According to r2SCAN, NbCoGe (space group Pnma, no. 62) has a majority-minus-minority spin polarisation of the current of 0.00 %, an ωp,min over all directions of 1.31 eV, a largest principal value of the plasma frequency tensor of 1.78 eV, a ρ × λ of 45.2 10⁻¹⁶ Ω m², a ρ × λ (best axis) of 35.5 10⁻¹⁶ Ω m² and a ρλ figure of merit along the least favorable axis of 56.7 10⁻¹⁶ Ω m².

At the r2SCAN level, In5SnTe6 (space group P-3m1, no. 164) shows a majority-minus-minority spin polarisation of the current of 0.00 %, an ωp,min over all directions of 3.86 eV, a largest principal value of the plasma frequency tensor of 4.23 eV, a ρ × λ of 21.2 10⁻¹⁶ Ω m², a ρ × λ (best axis) of 19.7 10⁻¹⁶ Ω m² and a ρλ figure of merit along the least favorable axis of 22.1 10⁻¹⁶ Ω m².

At the r2SCAN level, Cu4Zn3Al (space group Im-3m) shows a majority-minus-minority spin polarisation of the current of 0.00 %, an ωp,min over all directions of 8.32 eV, a largest principal value of the plasma frequency tensor of 8.32 eV, a ρ × λ of 9.2 10⁻¹⁶ Ω m², a ρ × λ (best axis) of 9.2 10⁻¹⁶ Ω m² and a ρλ figure of merit along the least favorable axis of 9.2 10⁻¹⁶ Ω m².

According to r2SCAN, Sc3TiTa2 (space group P4mm) has a majority-minus-minority spin polarisation of the current of 0.00 %, an ωp,min over all directions of 1.06 eV, a largest principal value of the plasma frequency tensor of 3.63 eV, a ρ × λ of 14.7 10⁻¹⁶ Ω m², a ρ × λ (best axis) of 10.3 10⁻¹⁶ Ω m² and a ρλ figure of merit along the least favorable axis of 106.4 10⁻¹⁶ Ω m².

At the r2SCAN level, Cu2Ge2AsP3 (space group Pmn21, no. 31) shows a majority-minus-minority spin polarisation of the current of 0.00 %, an ωp,min over all directions of 3.23 eV, a largest principal value of the plasma frequency tensor of 4.45 eV, a ρ × λ of 20.9 10⁻¹⁶ Ω m², a ρ × λ (best axis) of 14.4 10⁻¹⁶ Ω m² and a ρλ figure of merit along the least favorable axis of 28.0 10⁻¹⁶ Ω m².

According to r2SCAN, Hf5CN4 (space group I4/m, no. 87) has a majority-minus-minority spin polarisation of the current of 0.00 %, an ωp,min over all directions of 7.12 eV, a largest principal value of the plasma frequency tensor of 7.96 eV, a ρ × λ of 8.9 10⁻¹⁶ Ω m², a ρ × λ (best axis) of 8.0 10⁻¹⁶ Ω m² and a ρλ figure of merit along the least favorable axis of 9.3 10⁻¹⁶ Ω m².

According to r2SCAN, Mo2O (space group I41/amd) has a majority-minus-minority spin polarisation of the current of 0.00 %, an ωp,min over all directions of 3.86 eV, a largest principal value of the plasma frequency tensor of 5.25 eV, a ρ × λ of 9.8 10⁻¹⁶ Ω m², a ρ × λ (best axis) of 8.6 10⁻¹⁶ Ω m² and a ρλ figure of merit along the least favorable axis of 13.6 10⁻¹⁶ Ω m².

According to r2SCAN, TaRe3C2 (space group P-6m2, no. 187) has a majority-minus-minority spin polarisation of the current of 0.00 %, an ωp,min over all directions of 2.95 eV, a largest principal value of the plasma frequency tensor of 4.16 eV, a ρ × λ of 14.8 10⁻¹⁶ Ω m², a ρ × λ (best axis) of 12.9 10⁻¹⁶ Ω m² and a ρλ figure of merit along the least favorable axis of 21.3 10⁻¹⁶ Ω m².

At the r2SCAN level, Sc7Ni2Ga (space group Cmc21) shows a majority-minus-minority spin polarisation of the current of -14 %, an ωp,min over all directions of 0.99 eV, a largest principal value of the plasma frequency tensor of 1.42 eV, a ρ × λ of 38.7 10⁻¹⁶ Ω m², a ρ × λ (best axis) of 33.6 10⁻¹⁶ Ω m² and a ρλ figure of merit along the least favorable axis of 54.5 10⁻¹⁶ Ω m².

According to r2SCAN, Ti4GeSi7 (space group P-1) has a majority-minus-minority spin polarisation of the current of 0.00 %, an ωp,min over all directions of 2.06 eV, a largest principal value of the plasma frequency tensor of 3.37 eV, a ρ × λ of 27.0 10⁻¹⁶ Ω m², a ρ × λ (best axis) of 21.5 10⁻¹⁶ Ω m² and a ρλ figure of merit along the least favorable axis of 47.4 10⁻¹⁶ Ω m².

According to r2SCAN, Sb5Te4 (space group P-3m1, no. 164) has a majority-minus-minority spin polarisation of the current of 0.00 %, an ωp,min over all directions of 3.06 eV, a largest principal value of the plasma frequency tensor of 4.39 eV, a ρ × λ of 22.0 10⁻¹⁶ Ω m², a ρ × λ (best axis) of 18.6 10⁻¹⁶ Ω m² and a ρλ figure of merit along the least favorable axis of 34.4 10⁻¹⁶ Ω m².

According to r2SCAN, TiCu3 (space group Pmmn) has a majority-minus-minority spin polarisation of the current of 0.00 %, an ωp,min over all directions of 3.13 eV, a largest principal value of the plasma frequency tensor of 4.57 eV, a ρ × λ of 12.0 10⁻¹⁶ Ω m², a ρ × λ (best axis) of 7.9 10⁻¹⁶ Ω m² and a ρλ figure of merit along the least favorable axis of 17.3 10⁻¹⁶ Ω m².

At the r2SCAN level, CsNi2Te2 (space group I4/mmm) shows a majority-minus-minority spin polarisation of the current of 0.00 %, an ωp,min over all directions of 0.39 eV, a largest principal value of the plasma frequency tensor of 3.65 eV, a ρ × λ of 19.8 10⁻¹⁶ Ω m², a ρ × λ (best axis) of 13.3 10⁻¹⁶ Ω m² and a root mean square Fermi velocity of 3.56 10⁵ m/s.

At the r²SCAN+rVV10 level, K2AuGa (space group R3m, no. 160) shows a majority-minus-minority spin polarisation of the current of 0.00 %, a root mean square Fermi velocity of 7.62 10⁵ m/s, an ωp,min over all directions of 3.10 eV, a ρ × λ of 17.0 10⁻¹⁶ Ω m², a ρ × λ (best axis) of 13.8 10⁻¹⁶ Ω m² and a ρλ figure of merit along the least favorable axis of 31.4 10⁻¹⁶ Ω m².

At the r²SCAN+rVV10 level, Po2Te3 (space group R-3m, no. 166) shows a majority-minus-minority spin polarisation of the current of 0.00 %, a root mean square Fermi velocity of 15.73 10⁵ m/s, an ωp,min over all directions of 9.97 eV, a ρ × λ of 7.2 10⁻¹⁶ Ω m², a ρ × λ (best axis) of 7.0 10⁻¹⁶ Ω m² and a ρλ figure of merit along the least favorable axis of 7.8 10⁻¹⁶ Ω m².

According to r2SCAN, LiSn4 (space group P-6m2, no. 187) has a majority-minus-minority spin polarisation of the current of 0.00 %, an ωp,min over all directions of 6.85 eV, a largest principal value of the plasma frequency tensor of 9.13 eV, a ρ × λ of 8.7 10⁻¹⁶ Ω m², a ρ × λ (best axis) of 7.7 10⁻¹⁶ Ω m² and a ρλ figure of merit along the least favorable axis of 11.8 10⁻¹⁶ Ω m².

According to r2SCAN, ordered Hf0.75Zr0.25N (space group P63/mmc, no. 194) has a majority-minus-minority spin polarisation of the current of 0.00 %, an ωp,min over all directions of 3.80 eV, a largest principal value of the plasma frequency tensor of 4.24 eV, a ρ × λ of 20.3 10⁻¹⁶ Ω m², a ρ × λ (best axis) of 19.6 10⁻¹⁶ Ω m² and a ρλ figure of merit along the least favorable axis of 20.6 10⁻¹⁶ Ω m².

At the r²SCAN+rVV10 level, Nd2BiO2 (space group I4/mmm) shows a majority-minus-minority spin polarisation of the current of 0.00 %, a root mean square Fermi velocity of 11.07 10⁵ m/s, an ωp,min over all directions of 0.24 eV, a ρ × λ of 27.9 10⁻¹⁶ Ω m², a ρ × λ (best axis) of 18.6 10⁻¹⁶ Ω m² and a largest principal value of the plasma frequency tensor of 5.40 eV.

At the r2SCAN level, ordered Hg0.25Zn0.75 (space group Pm-3m, no. 221) shows a majority-minus-minority spin polarisation of the current of 0.00 %, an ωp,min over all directions of 11.08 eV, a largest principal value of the plasma frequency tensor of 11.08 eV, a ρ × λ of 6.5 10⁻¹⁶ Ω m², a ρ × λ (best axis) of 6.5 10⁻¹⁶ Ω m² and a ρλ figure of merit along the least favorable axis of 6.5 10⁻¹⁶ Ω m².

According to r2SCAN, Ag3Zn5Al3 (space group R3m, no. 160) has a majority-minus-minority spin polarisation of the current of 0.00 %, an ωp,min over all directions of 5.52 eV, a largest principal value of the plasma frequency tensor of 5.89 eV, a ρ × λ of 14.4 10⁻¹⁶ Ω m², a ρ × λ (best axis) of 13.3 10⁻¹⁶ Ω m² and a ρλ figure of merit along the least favorable axis of 17.4 10⁻¹⁶ Ω m².

At the r²SCAN+D4 level, Ga5Bi2 (space group R-3m) shows a majority-minus-minority spin polarisation of the current of 0.00 %, a root mean square Fermi velocity of 10.68 10⁵ m/s, a plasma energy along the a direction of 9.01 eV, a plasma frequency along the b axis of 9.01 eV, a plasma frequency ωp along c of 4.16 eV and an ωp,min over all directions of 4.16 eV.

At the r2SCAN level, Pd2Te (space group Pnma) shows a majority-minus-minority spin polarisation of the current of 0.00 %, an ωp,min over all directions of 3.14 eV, a largest principal value of the plasma frequency tensor of 4.35 eV, a ρ × λ of 17.7 10⁻¹⁶ Ω m², a ρ × λ (best axis) of 14.2 10⁻¹⁶ Ω m² and a ρλ figure of merit along the least favorable axis of 24.9 10⁻¹⁶ Ω m².

According to r²SCAN+rVV10, HgSn2As2 (space group R-3m) has a majority-minus-minority spin polarisation of the current of 0.00 %, a root mean square Fermi velocity of 9.87 10⁵ m/s, an ωp,min over all directions of 4.32 eV, a ρ × λ of 17.9 10⁻¹⁶ Ω m², a ρ × λ (best axis) of 15.7 10⁻¹⁶ Ω m² and a ρλ figure of merit along the least favorable axis of 24.7 10⁻¹⁶ Ω m².

At the r²SCAN+rVV10 level, Sm4Ni10As7 (space group P-6, no. 174) shows a majority-minus-minority spin polarisation of the current of 0.00 % and a ratio of the highest to the intermediate plasma energy ħω_p of 2.2.